| Crystal | Symmetry | Case | Theory | Result |
|---|---|---|---|---|
| BeBrF | Pnma | - | r2SCAN+rVV10 | area-normalized exfoliation energy 10.7 meV Å⁻²; isolated-layer ionization energy IE (work function if metallic) 7.87 eV; total magnetic moment per area of an isolated single layer 0 μB per nm²; computed monolayer Eg,dir − Eg 0.29 eV; computed bulk-to-monolayer band-gap widening 0.27 eV |
| BeSnF4 | #11 | - | r2SCAN+rVV10 | area-normalized exfoliation energy 23.4 meV Å⁻² |
| SbAsO3 | #14 | orbitals: As O Sb | r2SCAN+D4 | area-normalized exfoliation energy 15.5 meV Å⁻²; As s-projected share of the highest occupied states of the isolated monolayer 9 %; As p contribution to the monolayer valence band maximum 16 %; O s-projected share of the highest occupied states of the isolated monolayer 0.0 %; O p contribution to the monolayer valence band maximum 51 %; Sb s-projected share of the highest occupied states of the isolated monolayer 8 % |
| LiCu2TaSe4 | #121 | - | r2SCAN+rVV10 | area-normalized exfoliation energy 17.8 meV Å⁻² |
| titanium nitride iodide | #156 | - | r2SCAN+rVV10 | area-normalized exfoliation energy 20.8 meV Å⁻² |
| BC2N | #6 | orbitals: B C N | r2SCAN+rVV10 | area-normalized exfoliation energy 23.6 meV Å⁻²; B s-projected share of the highest occupied states of the isolated monolayer 0.0 %; B p contribution to the monolayer valence band maximum 21 %; C s-projected share of the highest occupied states of the isolated monolayer 0.0 %; C p contribution to the monolayer valence band maximum 78 %; N s-projected share of the highest occupied states of the isolated monolayer 0.0 % |
| CdCl2-type CdBr2 | R-3m | - | r2SCAN+D4 | area-normalized exfoliation energy 9.6 meV Å⁻² |
| WTeS | P63mc | - | r2SCAN+D4 | area-normalized exfoliation energy 26.2 meV Å⁻² |